crystal; symmetry; functional; result
CoPO4; Pna21; r²SCAN+U shifted to the HSE06 gap; "refractive index at 589 nm (along a) 1.90; refractive index at 589 nm (along b) 1.86; refractive index at 589 nm (along c) 1.89"
Be2LiPH2; P21/m; r²SCAN shifted to the HSE06 gap; "refractive index at 589 nm (at 28° from c) 2.17; refractive index at 589 nm (along b) 2.34; refractive index at 589 nm (at 55° from a) 2.35"